Calculated properties

LAK on r2SCAN+rVV10 geometries gives 2H-phase WSe2 (P63/mmc) with 6.25% substitution of As for Se (dopant density 2.0×10²¹ cm⁻³) (layered bulk crystal, periodic neutral dopants, pristine r2SCAN+rVV10 cell, no SOC) (remark: the same calculation in HSE06 missed its lab check; the sampled k-points may miss some valleys) an optical (conductivity) effective mass of holes of 0.929 m_0 and an unscreened plasma frequency of 1.73 eV.
LAK on r2SCAN geometries predicts that In-doped Si (Fd-3m, 7.7×10²⁰ cm⁻³, 1.56 at.% substitutional In) (neutral dopants on a regular lattice, r2SCAN cell of the dopant-free crystal, SOC off) (remark: the same calculation in HSE06 missed its lab check; the mass is rough, as the band is strongly mixed) has an optical (conductivity) effective mass of holes of 0.401 m_0 and an unscreened plasma frequency of 1.63 eV.
HSE06 on r2SCAN geometries gives SiGe (F-43m) with B on 6.25% of the Si sites (1.5×10²¹ cm⁻³) (ordered alloy, periodic array of neutral dopants, at the undoped r2SCAN lattice, no spin-orbit coupling) (remark: this method missed its lab check) an optical (conductivity) effective mass of holes of 0.348 m_0 and an unscreened plasma frequency of 2.41 eV.
DFT (r2SCAN) predicts that gallium-doped Si3Ge (P-4m2) containing 3.8×10²⁰ cm⁻³ of substitutional Ga_Ge (3.12% of that sublattice) (periodically doped ordered alloy, neutral impurities, r2SCAN cell parameters from before doping, excluding SOC) (remark: the same calculation in HSE06 missed its lab check) has an optical (conductivity) effective mass of holes of 0.330 m_0 and an unscreened plasma frequency of 1.26 eV.
HSE06 on r2SCAN geometries gives boron-doped SiGe (F-43m) with a dopant concentration of 8.7×10²⁰ atoms/cm³ (3.7% of the silicon replaced) (periodically doped ordered alloy, neutral impurities, r2SCAN cell parameters from before doping, excluding SOC) (remark: this method missed its lab check) an optical (conductivity) effective mass of holes of 0.326 m_0 and an unscreened plasma frequency of 1.92 eV.
LAK on r2SCAN+rVV10 geometries gives S-site-doped 2H-MoS2 (P63/mmc) with an atomic ratio P/(S + P) of 1% (3.7×10²⁰ cm⁻³) (layered bulk crystal, periodic neutral dopants, pristine r2SCAN+rVV10 cell, no SOC) (remark: the same calculation in HSE06 missed its lab check) an optical (conductivity) effective mass of holes of 0.813 m_0 and an unscreened plasma frequency of 0.791 eV.
TASK on r2SCAN geometries predicts that 3C-SiC (F-43m) with Ga on 0.926% of the Si sites (4.5×10²⁰ cm⁻³) (periodic array of neutral dopants, at the undoped r2SCAN lattice, no spin-orbit coupling) (remark: the same calculation in HSE06 missed its lab check) has an optical (conductivity) effective mass of holes of 0.712 m_0 and an unscreened plasma frequency of 0.931 eV.
LAK on r2SCAN geometries predicts that Si3Ge (P-4m2) with B on 2.08% of the Ge sites (2.5×10²⁰ cm⁻³) (ordered alloy, periodic array of neutral dopants, at the undoped r2SCAN lattice, no spin-orbit coupling) (remark: the same calculation in HSE06 missed its lab check) has an optical (conductivity) effective mass of holes of 0.334 m_0 and an unscreened plasma frequency of 1.02 eV.
TASK on r2SCAN geometries predicts that SiGe (F-43m) with In on 6.25% of the Ge sites (1.5×10²¹ cm⁻³) (ordered alloy, periodic array of neutral dopants, at the undoped r2SCAN lattice, no spin-orbit coupling) (remark: the same calculation in HSE06 missed its lab check) has an optical (conductivity) effective mass of holes of 0.327 m_0 and an unscreened plasma frequency of 2.49 eV.
LAK on r2SCAN+rVV10 geometries predicts that Mo-site-doped 2H-MoSe2 (P63/mmc) with an atomic ratio Ta/(Mo + Ta) of 3.12% (5.0×10²⁰ cm⁻³) (layered bulk crystal, periodic neutral dopants, pristine r2SCAN+rVV10 cell, no SOC) (remark: the same calculation in HSE06 missed its lab check; the sampled k-points may miss some valleys) has an optical (conductivity) effective mass of holes of 1.03 m_0 and an unscreened plasma frequency of 0.824 eV.
TASK on r2SCAN geometries gives 3C-SiC (space group F-43m) with 1.56% of the Si atoms replaced by Ga (7.6×10²⁰ cm⁻³) (neutral dopants on a regular lattice, r2SCAN cell of the dopant-free crystal, SOC off) (remark: the same calculation in HSE06 missed its lab check) an optical (conductivity) effective mass of holes of 0.737 m_0 and an unscreened plasma frequency of 1.19 eV.
r2SCAN on r2SCAN+rVV10 geometries predicts that Se-site-doped 2H-WSe2 (P63/mmc) with an atomic ratio As/(Se + As) of 2.08% (6.7×10²⁰ cm⁻³) (layered bulk crystal, periodic neutral dopants, pristine r2SCAN+rVV10 cell, no SOC) (remark: the same calculation in HSE06 missed its lab check; the sampled k-points may miss some valleys) has an optical (conductivity) effective mass of holes of 0.892 m_0 and an unscreened plasma frequency of 1.02 eV.
LAK on r2SCAN+rVV10 geometries gives W-site-doped 2H-WSe2 (P63/mmc) with an atomic ratio Nb/(W + Nb) of 2% (3.2×10²⁰ cm⁻³) (layered bulk crystal, periodic neutral dopants, pristine r2SCAN+rVV10 cell, no SOC) (remark: the same calculation in HSE06 missed its lab check; the sampled k-points may miss some valleys) an optical (conductivity) effective mass of holes of 0.850 m_0 and an unscreened plasma frequency of 0.723 eV.
TASK on r2SCAN geometries gives zinc-blende SiC (3C, F-43m) with 3.12% Al substitution on the Si sublattice (1.5×10²¹ dopants/cm³) (neutral dopants on a regular lattice, r2SCAN cell of the dopant-free crystal, SOC off) (remark: the same calculation in HSE06 missed its lab check) an optical (conductivity) effective mass of holes of 0.713 m_0 and an unscreened plasma frequency of 1.71 eV.
LAK on r2SCAN+rVV10 geometries predicts that S-site-doped 2H-WS2 (P63/mmc) with an atomic ratio N/(S + N) of 2.08% (7.7×10²⁰ cm⁻³) (layered bulk crystal, periodic neutral dopants, pristine r2SCAN+rVV10 cell, no SOC) (remark: the same calculation in HSE06 missed its lab check; the mass is rough, as the band is strongly mixed) has an optical (conductivity) effective mass of holes of 0.863 m_0 and an unscreened plasma frequency of 1.11 eV.
DFT (r2SCAN) predicts that Al-doped 4H-SiC (P6₃mc, 3.0×10²¹ cm⁻³, 6.25% of Si sites substituted) (r2SCAN cell dimensions of the dopant-free crystal, periodic neutral dopants, h site 4-fold coordinated by C, local point group 3m, spin-orbit effects excluded) (remark: the same calculation in HSE06 missed its lab check; another form is close in energy, and other methods may prefer it; the mass is rough, as the band is strongly mixed) has an optical (conductivity) effective mass of holes of 1.39 m_0 and an unscreened plasma frequency of 1.73 eV.
TASK on r2SCAN geometries gives 4H-SiC (P63mc) with In on 2.08% of the Si sites (1.0×10²¹ cm⁻³) (periodic array of neutral dopants, site beside 4 C (hexagonal), at the undoped r2SCAN lattice, site symmetry 3m, no spin-orbit coupling) (remark: the same calculation in HSE06 missed its lab check; another form is close in energy, and other methods may prefer it; the mass is rough, as the band is strongly mixed) an optical (conductivity) effective mass of holes of 1.38 m_0 and an unscreened plasma frequency of 1.00 eV.
LAK on r2SCAN+rVV10 geometries predicts that 2H-WS2 (P63/mmc) with Nb on 4.17% of the W sites (7.7×10²⁰ cm⁻³) (bulk layered crystal, periodic array of neutral dopants, at the undoped r2SCAN+rVV10 lattice, no spin-orbit coupling) (remark: the same calculation in HSE06 missed its lab check) has an optical (conductivity) effective mass of holes of 0.789 m_0 and an unscreened plasma frequency of 1.16 eV.
DFT (r2SCAN) gives boron-doped Si3Ge (P-4m2) containing 1.9×10²⁰ cm⁻³ of substitutional B_Ge (1.56% of that sublattice) (periodically doped ordered alloy, neutral impurities, r2SCAN cell parameters from before doping, excluding SOC) (remark: the same calculation in HSE06 missed its lab check) an optical (conductivity) effective mass of holes of 0.318 m_0 and an unscreened plasma frequency of 0.904 eV.
LAK on r2SCAN+rVV10 geometries predicts that 2H-WSe2 (P63/mmc) with Ta on 12.5% of the W sites (2.0×10²¹ cm⁻³) (bulk layered crystal, periodic array of neutral dopants, at the undoped r2SCAN+rVV10 lattice, no spin-orbit coupling) (remark: the same calculation in HSE06 missed its lab check; the sampled k-points may miss some valleys) has an optical (conductivity) effective mass of holes of 0.906 m_0 and an unscreened plasma frequency of 1.75 eV.
HSE06 on r2SCAN geometries gives zinc-blende SiC (3C, F-43m) with 3.7% Ga substitution on the Si sublattice (1.8×10²¹ dopants/cm³) (neutral dopants on a regular lattice, r2SCAN cell of the dopant-free crystal, SOC off) (remark: this method missed its lab check) an optical (conductivity) effective mass of holes of 0.733 m_0 and an unscreened plasma frequency of 1.84 eV.
LAK on r2SCAN geometries gives B-doped 4H-SiC (P6₃mc, 1.3×10²¹ cm⁻³, 2.78% of Si sites substituted) (r2SCAN cell dimensions of the dopant-free crystal, periodic neutral dopants, h site 4-fold coordinated by C, local point group 3m, spin-orbit effects excluded) (remark: the same calculation in HSE06 missed its lab check; another form is close in energy, and other methods may prefer it) an optical (conductivity) effective mass of holes of 1.05 m_0 and an unscreened plasma frequency of 1.33 eV.
HSE06 on r2SCAN geometries predicts that zinc-blende SiC (3C, F-43m) with 6.25% B substitution on the Si sublattice (3.0×10²¹ dopants/cm³) (neutral dopants on a regular lattice, r2SCAN cell of the dopant-free crystal, SOC off) (remark: this method missed its lab check) has an optical (conductivity) effective mass of holes of 0.677 m_0 and an unscreened plasma frequency of 2.48 eV.
DFT (r2SCAN) predicts that indium-doped SiGe (F-43m) with a dopant concentration of 2.2×10²⁰ atoms/cm³ (0.926% of the silicon replaced) (periodically doped ordered alloy, neutral impurities, r2SCAN cell parameters from before doping, excluding SOC) (remark: the same calculation in HSE06 missed its lab check) has an optical (conductivity) effective mass of holes of 0.302 m_0 and an unscreened plasma frequency of 0.995 eV.